Calculated properties

crystal; system; method; remark; result
amorphous oxide of In and Ga in the atomic ratio 2:1; Ga atom (bonded to 4 O at 1.83 to 1.90 Å), defect-free, quenched sample 6; r²SCAN; "such values missed their lab check; a learned potential made the glass"; "⁷¹Ga quadrupolar coupling constant C_Q 10.0 MHz; ηQ 0.66"
H/Mo(110) at a coverage of 7.2 atoms/nm²; recoil ejection of H from the surface, kick along the outward normal to the H atom, which has 3 H-Mo bonds to the surface and is outermost, 0.84 nm² cell at 0 K; r2SCAN molecular dynamics; this method missed its lab check on differences between elements' cohesive energies; "critical recoil energy 3.23 eV; ratio of threshold recoil energy to frozen-atom removal energy 1.01"
wurtzite AlN alloyed with Be and Ge at 16.7% and 16.7% of the cation sites, respectively; stress-free, one quasi-random Al32Be8Ge8N48 cell, lowest unconstrained path found for polarization reversal in 48 formula units; LDA; not checked against measurements; barrier height for polarization switching 91.3 meV per formula unit
unterminated 4H-SiC(11-20) surface; "C atom (bonded to 3 H and N; one of 8 alike) of intact adsorbed Hf(NMe2)4, coverage 0.93 per nm²"; r2SCAN ΔSCF on r2SCAN+rVV10 geometries; "its lab check passed, but had no case like this; partly dissociated, with a bond stretched by over 18%"; "binding energy Eb of the carbon 1s level with respect to the vacuum level of the surface without adsorbates (calibrated to one measured line) 291.54 eV; carbon 1s core-electron binding energy shift (ΔCEBE) from the same level in the substrate 3.73 eV; C 1s initial-state shift vs. the substrate line 2.23 eV; final-state component of the C 1s CLS (referenced to the substrate line) 1.50 eV"
an intermediate of the gas-phase ligand exchange Ir(acac)(cod) + AlI3 → Ir(cod)I + Al(acac)I2; "singlet, with both the old and the new bonds; acac: acetylacetonate, cod: 1,5-cyclooctadiene"; PW6B95-D3(BJ)//ωB97X-D3(BJ); not checked against measurements; enthalpy relative to the separated reactants at 298 K -145.6 kJ mol⁻¹
aqueous cleavage of the Hf-O bond in Hf(OH)3-OY(OH)2(H2O) (cluster model of doped or mixed HfO2) by HF with H3O⁺; 3 further explicit waters, etchant at 1 mol/L, its parts already together, a path on which the metal first binds the new group; r2SCAN-D4/SMD//B3LYP-D4; "this method missed its lab check; includes the metal's uptake of water; the metal may hold too few waters; forms with a further bridge, which can be much lower, were left out"; "Gibbs energy change ΔG for forming the prereaction complex from the separated reactants at 25 °C -198.1 kJ mol⁻¹; Gibbs free energy of the product complex relative to the separated reactants at 25 °C -198.4 kJ mol⁻¹"
aluminum nitride; complex formed by a substitutional silicon impurity at the aluminum site and the nitrogen self-interstitial, charge +1, spin 1/2, about Cs symmetry, nucleus: Si with 4 N at 1.70 to 1.76 Å, part of the defect, 1.7 Å from the atom with the most spin; PBEsol on HSE06 geometries; the isotropic part lacks core polarization; "isotropic part of the ²⁹Si hyperfine tensor 15.7 MHz; axial component b of the ²⁹Si hyperfine tensor (A∥ = a + 2b) 0.88 MHz"
W-O hydrolysis step in acidic wet etching of WO3 (modeled by the WO2(OH)-OWO2OH cluster) with aqueous H3O⁺; 3 further explicit waters, etchant at 1 mol/L, hydrolysis; r2SCAN-D4/SMD//B3LYP-D4; "this method missed its lab check; includes the metal's uptake of water; the metal may hold too few waters; forms with a further bridge, which can be much lower, were left out"; "Gibbs energy change ΔG for forming the prereaction complex from the separated reactants at 25 °C -19.7 kJ mol⁻¹; relative Gibbs free energy of the W–O cleavage TS at 25 °C (separated reactants = 0) 25.8 kJ mol⁻¹; Gibbs free energy of the product complex relative to the separated reactants at 25 °C 14.1 kJ mol⁻¹"